According to DFT-HSE06, interstitial B in galena (PbS) (Fm-3m) has a B–S nearest-neighbour bond length for charge +3 of 1.96 Å and a B–S nearest-neighbour bond length for charge +1 of 1.90 Å.